Computed values

tetragonal PbEuCl4 (P4/mmm, No. 123)
functional: r²SCAN+rVV10
atomic volume: 28 Å^3/atom

alpha-Rb2CO3 (P6_3/mmc, No. 194)
functional: HSE06
calculated bandgap: 5.0 eV